Computed values

r²SCANh gives ZnFeP<sub>2</sub>O<sub>7</sub> in P1, No. 1 (remark: doubtful: it includes the strain energy of another functional's geometry) an energy of mixing from Fe2P2O7 and Zn2P2O7 in the C2/m structure of -41.89 meV/atom.